Computed values

According to HSE06 on r²SCAN geometries, an O atom (bonded to 4 In at 2.14 to 2.40 Å) in amorphous ternary oxide containing indium and gallium in a mole ratio of 3 to 1 (pristine, quenched model 4) (remark: such values missed their lab check; a learned potential made the glass) has an electric quadrupole coupling constant C_Q of the O-17 nucleus of 3.56 MHz.

At the r2SCAN meta-GGA level, an O atom (bonded to 3 In and 1 Zn; 3.37 Å from the defect) at an O vacancy holding two H (charge 0; as two H on metals; the missing O was bonded to 2 In and 2 Zn; nearest metals Zn at 1.8 Å, Zn at 2.0 Å, In at 2.2 Å, Ga at 3.4 Å and Ga at 3.5 Å) in amorphous InGaZnO4 (cooled at 270 K/ps) (remark: such values missed their lab check; a learned potential made the glass; includes a lasting rearrangement of the glass) shows an electric quadrupole coupling constant C_Q of the O-17 nucleus of -2.31 MHz and a η_Q of 0.62.

At the r2SCAN meta-GGA level, an O atom (bonded to 3 In and 1 Zn; 3.32 Å from the defect) at an O vacancy (charge +2; the missing O was bonded to 3 In and 2 Zn; nearest metals In at 2.0 Å, In at 2.4 Å, Zn at 2.5 Å, Zn at 2.7 Å and In at 2.7 Å) in amorphous ternary oxide containing indium and zinc in a mole ratio of 1 to 1 (remark: such values missed their lab check; a learned potential made the glass; the sign means little, as η is near 1) shows an electric quadrupole coupling constant C_Q of the O-17 nucleus of -3.60 MHz and a η_Q of 0.95.

According to HSE06 on r²SCAN geometries, an O atom (bonded to 3 In and 1 Zn at 1.93 to 2.25 Å) in a-InGaZnO (In:Ga:Zn = 3:1:2) (pristine, quenched model 3) (remark: such values missed their lab check; a learned potential made the glass) has an electric quadrupole coupling constant C_Q of the O-17 nucleus of 3.05 MHz.

At the HSE06 on r²SCAN geometries level, an O atom (bonded to 1 In, 1 Ga and 2 Zn; 2.67 Å from the defect) at an O vacancy holding one H (charge +1; as H on metal; the missing O was bonded to 1 In, 1 Ga and 1 Zn; nearest metals Zn at 1.8 Å, Ga at 2.0 Å, In at 2.7 Å, Zn at 3.3 Å and Zn at 3.4 Å) in a-InGaZnO (In:Ga:Zn = 5:1:6) (remark: such values missed their lab check; a learned potential made the glass) shows an electric quadrupole coupling constant C_Q of the O-17 nucleus of 3.67 MHz.

At the r2SCAN meta-GGA level, an O atom (bonded to 2 Ga and 1 Zn; 3.85 Å from the defect) at an O vacancy holding two H (charge +2; as one H on metal and a hydroxyl; the missing O was bonded to 3 Ga; nearest metals Ga at 1.6 Å, Ga at 2.0 Å, Ga at 2.3 Å, Zn at 3.1 Å and Ga at 3.2 Å) in amorphous ternary oxide containing gallium and zinc in a mole ratio of 2 to 1 (remark: such values missed their lab check; a learned potential made the glass) shows an electric quadrupole coupling constant C_Q of the O-17 nucleus of 4.74 MHz and a η_Q of 0.28.

At the HSE06 on r²SCAN geometries level, an O atom (bonded to 3 In and 1 Zn; 2.69 Å from the defect) at an O vacancy (charge +2; the missing O was bonded to 3 In and 2 Zn; nearest metals Zn at 2.2 Å, In at 2.4 Å, In at 2.4 Å, Zn at 2.4 Å and In at 2.6 Å) in amorphous ternary oxide containing indium and zinc in a mole ratio of 1 to 2 (remark: such values missed their lab check; a learned potential made the glass) shows an electric quadrupole coupling constant C_Q of the O-17 nucleus of 1.72 MHz.

At the LAK on r²SCAN geometries level, an O atom (bonded to 1 In and 2 Ga; to 2 In and 2 Ga without the defect; 2.96 Å from the defect) at an O vacancy holding one H (charge +1; as H on metal; the missing O was bonded to 1 In and 2 Ga; nearest metals Ga at 1.8 Å, Ga at 2.2 Å, In at 2.5 Å, Ga at 2.8 Å and In at 3.6 Å) in amorphous ternary oxide containing indium and gallium in a mole ratio of 1 to 1 (remark: such values missed their lab check; a learned potential made the glass) shows an electric quadrupole coupling constant C_Q of the O-17 nucleus of 4.79 MHz.